Simulation summary

When a (010)-oriented surface of Ag16ScSe32Y15 (P1) is calculated with r2SCAN meta-GGA, the surface energy is 0.5 J/m2.